Mg5Au (R32, no. 155); LAK; average volume per atom: 20.1 Å3/atom
MoSeS (C2/m), +2% biaxial strain in the (100) plane, other dimensions held; GFN1-xTB (tight binding) (remark: doubtful: it relaxed to a cell whose proportions differ from the given one's by over 8%); harmonic mean of the directional hole effective masses: 1.298 m_0; E(ε) − E(0): 7.950 meV per atom; ⟨σ∥⟩ (tension positive): 3.215 GPa
ordered Al0.4Ga0.6P (I-4m2, no. 119); PET-OMat-S (machine-learned potential); E_f: -0.50 eV per atom
ordered Hf0.5Zr0.5RuO4 (C222, no. 21); GGA-PBEsol (remark: not the ground state); E_f: -2.16 eV per atom
InP (R-3m, no. 166); GFN1-xTB (tight binding); GH: 20.27 GPa; isotropic Young's modulus in the Voigt–Reuss–Hill (VRH) scheme: 53.58 GPa; single-crystal elastic constant C11: 66.94 GPa; single-crystal elastic constant C12: 30.31 GPa; single-crystal elastic constant C13: 37.45 GPa; single-crystal elastic constant C33: 131.0 GPa [experiment: InP (F-43m): shear modulus = 33 GPa, Young's modulus = 86 GPa]
GaAlS3 (Pmn21, no. 31); PBE+D3(BJ); me*: 0.31 m_0
rock-salt NaF (Fm-3m, no. 225), biaxially strained by +1% in the (111) plane; GGA-PBE; calculated lowest direct band-gap energy E_dir: 5.992 eV [experiment: unstrained NaF (Fm-3m): band gap = 11.5 eV (approximate value)]
zinc-blende CdTe (F-43m), -2.4% biaxial strain in the (001) plane; GGA-PBE; mass per unit volume: 5.599 g/cm³; average distance from each atom to its closest neighbor: 2.851 Å; shortest center-to-vertex distance in the Cd coordination polyhedron: 2.851 Å; distance from cadmium to the furthest atom in its first coordination sphere: 2.851 Å; lattice strain perpendicular to the (001) planes: 3.046 % [experiment: unstrained CdTe (zincblende, F-43m): density = 5.87 g/cm³]
Li2BiNbS6 (R3); SevenNet-l3i5 (machine-learned potential); single-crystal elastic constant C11: 43.73 GPa; single-crystal elastic constant C12: 21.41 GPa; single-crystal elastic constant C13: 24.12 GPa; single-crystal elastic constant C33: 43.30 GPa; single-crystal elastic constant C44: 1.76 GPa
ordered Ge0.75Si0.25 (P3m1, no. 156), +2.4% strain along the [1-100] axis, no transverse cell relaxation; GGA-PBEsol; average distance from each atom to its closest neighbor: 2.440 Å; shortest center-to-vertex distance in the Ge coordination polyhedron: 2.425 Å; distance from germanium to the furthest atom in its first coordination sphere: 2.481 Å
γ-GaSe (R3m), +1.6% biaxial strain in the (0001) plane, other dimensions held; PBE+D3(BJ); E(ε) − E(0): 3.982 meV per atom; ⟨σ∥⟩ (tension positive): 1.762 GPa
TiSiC2 (P63mc); PET-OMat-S (machine-learned potential); GH: 75.11 GPa; isotropic Young's modulus in the Voigt–Reuss–Hill (VRH) scheme: 196.8 GPa; single-crystal elastic constant C11: 316.8 GPa; single-crystal elastic constant C12: 109.7 GPa; single-crystal elastic constant C13: 90.19 GPa; single-crystal elastic constant C33: 343.9 GPa
Mg10TlGa (C2, no. 5), biaxially strained by -3% in the (001) plane; GGA-PBE; distance from gallium to the furthest atom in its first coordination sphere: 3.239 Å; lattice strain perpendicular to the (001) planes: 3.915 %
CdSnP2 (R3m, no. 160), -2.4% [1-100] uniaxial strain; LAK; calculated bandgap: 0.00 eV [experiment: unstrained CdSnP2 (I-42d): band gap = 1.2 eV]
Ge5Si9 (R3m, no. 160), +1.5% [0001] uniaxial strain; GGA-PBE; cell parameter a: 3.923 Å; lattice parameter c: 68.41 Å; mass per unit volume: 3.365 g/cm³; average distance from each atom to its closest neighbor: 2.406 Å; shortest center-to-vertex distance in the Si coordination polyhedron: 2.386 Å; distance from silicon to the furthest atom in its first coordination sphere: 2.452 Å
CoIr2GeSi4 (Pm, no. 6), P = 12 GPa; GGA-PBE; cell parameter a: 5.234 Å; unit-cell parameter b: 3.519 Å; lattice parameter c: 5.891 Å; mass per unit volume: 9.617 g/cm³; average distance from each atom to its closest neighbor: 2.348 Å; Ge-site bond length averaged over the 6 nearest neighbours: 2.532 Å
Ge3C (Pmn21, no. 31); GFN1-xTB (tight binding); shear sound speed (polycrystalline): 3.095 km/s; elastic Debye temperature θD: 390.9 K
Si6GeC5 (P31m, no. 157); DFT-LDA; calculated lowest direct band-gap energy E_dir: 1.560 eV
NaNiO2 (P-1, no. 2), keeping the NaMnO2 lattice; r2SCANh; calculated bandgap: 1.71 eV
ordered ZnSe0.5Te0.5 (P-4m2, no. 115), biaxially strained by -0.5% in the (100) plane; PET-MAD-S 1.6 (machine-learned potential); E(ε) − E(0): 0.427 meV per atom; ⟨σ∥⟩ (tension positive): -0.534 GPa
TlAuSnF6 (P3m1, no. 156); AM05; average volume per atom: 16.0 Å3/atom
BiO2 (Fm-3m); PET-MAD-S 1.6 (machine-learned potential); GH: 71.89 GPa; isotropic Young's modulus in the Voigt–Reuss–Hill (VRH) scheme: 177.4 GPa; single-crystal elastic constant C11: 258.1 GPa; single-crystal elastic constant C12: 37.40 GPa; single-crystal elastic constant C44: 53.60 GPa; Poisson's ratio (Hill): 0.234
V2NbMo2C5 (I4/mmm, no. 139); PET-MAD-S 1.6 (machine-learned potential); average volume per atom: 10.1 Å3/atom
W2MoCrN4 (P-3m1, no. 164), -3% strain along the [0001] axis, no transverse cell relaxation; vdW-DF-cx (remark: doubtful: the average over energy may be far from the value at the Fermi level itself, and can even change the other way); N(E) within ~0.2 eV of EF: 0.438 states/eV per atom